Calculated properties

When the Al-N pair (Al on Cu's site and interstitial N) in Cu (Fm-3m) (108-site supercell) is calculated with r²SCAN (remark: not checked against measurements; only an order of magnitude, with no vibrational entropy), the base-10 logarithm of the mass-action constant for pair formation at 100 °C (dilute solution, concentrations per host atom) is 5.9 and the base-10 logarithm of the mass-action constant for pair formation at 400 °C (dilute solution, concentrations per host atom) is 3.6.